Calculated properties

ZnAl in R-3m, (11-20) surface, 7.2 Å film | PBE | mean distance to the nearest neighbour 2.714 Å | distance between the film's outermost nuclei 5.566 Å | shortest distance between two atoms 2.698 Å
HfZr2TiN2 in Amm2, (010) surface, 3.8 Å film | PBEsol | mean distance to the nearest neighbour 2.129 Å | distance between the film's outermost nuclei 2.858 Å | shortest distance between two atoms 2.088 Å